First-principles data

[BEEF-vdW] AgAlSnS4 in I-4: hole conductivity effective mass (directional harmonic mean) = 1.913 mₑ
[B1WC] LuScCu2O2Te2 in P4mm, no. 99: calculated smallest direct gap = 2.089 eV
[DFT (PBEsol)] Mg3Sc6HfTi2 in Cmmm (remark: doubtful: it relaxed to a cell whose proportions differ from the given one's by over 8%): aggregate compressional wave velocity V_P = 5.198 km/s, S-wave velocity of the polycrystalline material = 2.929 km/s, θ_D from the mean sound velocity = 347.7 K
[DFT (PBEsol)] MnWB4 in Immm (remark: without LO-TO splitting): ω_max(Γ) = 872 cm-1